{"compound": "3C-silicon carbide", "space_group": "F4̄3m", "system": "Hf substitutional on C, q = +2, Hf relaxed off-site to a vacancy–interstitial-like geometry, no electron–phonon scattering, defect density 1e20 cm⁻³, T = 300 K, relaxation time approximation", "method": "PBEsol (partly with r2SCAN force constants) + T-matrix and Boltzmann transport", "remark": "the same calculation in r2SCAN missed its lab check on dopants that give free carriers; the defect's scattering is probably a little low; may not be converged in the phonon mesh; from a small supercell, whose images affect the defect strongly", "phonon frequency (below which 50% of the heat is carried) [THz]": 1.8, "phonon mean free path (below which 50% of the heat is carried) [nm]": 1400}